DFT results

- monoclinic Se3 Zr1 in P2_1/m: LC-ωPBE theoretical widest DOS gap near the Fermi level EF 5.424 eV, theoretical energy gap between occupied and unoccupied states 5.424 eV; vs measured: optical gap 1.25 eV (Se3 Zr1 type)
- triclinic Al4 In2 P1 Sb5 in P1, neutral In vacancy defect (VIn) (next to 1 P and 3 Sb), 24-atom cell: PBEsol theoretical energy gap between occupied and unoccupied states 0.000 eV
- tetragonal Al3 Hf1 Ir4 in P4/mmm, neutral Ir vacancy defect (VIr), 32-atom cell: MS0 DOS within ~0.4 eV of EF 0.294 states/eV per atom
- rhombohedral Mn1 O6 Pb1 Zn2 in R3: HSE06 magnetization M 0.30 μB/atom